Calculated properties

When a surface In atom (bonded to 3 P, and to N of the adsorbate; 0.1 Å below the adsorbate-free surface's top heavy atom) beside the adsorbed product of the step NH3 → NH2* + H* (NH3 dissociates at a bond to H) on clean InP(110) surface (areal coverage of 0.68 per square nanometer) is calculated with HSE06 ΔSCF on r²SCAN+rVV10 geometries (remark: its lab check passed, but had no case like this; the product may have lower forms), the In 3d5/2 relative binding energy (substrate line set to zero) is -0.35 eV.